Calculated properties

## CsCdZnSnP<sub>3</sub> (space group #40), temperature: 300
Boltzmann equation in PET-MAD, on a structure that the potential relaxed and DFT didn't results
mean lattice thermal conductivity κ<sub>L</sub> at 300 K (BTE, machine learning potential): 4.11 W/m·K
highest principal lattice thermal conductivity at 300 K from the Peierls–Boltzmann equation with a machine-learned force field: 4.39 W/m·K
lowest principal lattice thermal conductivity (LTC) at 300 K from a phonon BTE calculation with a machine learning potential (MLP): 3.61 W/m·K
κ<sub>L</sub> anisotropy (max/min) at 300 K from the phonon BTE with an ML potential: 1.21
average lattice thermal conductivity without isotope scattering at 300 K from the Boltzmann transport equation with a machine-learned interatomic potential: 4.15 W/m·K
average phonon linewidth-to-frequency ratio at 300 K from the Boltzmann transport equation with a machine-learned interatomic potential: 1.86 %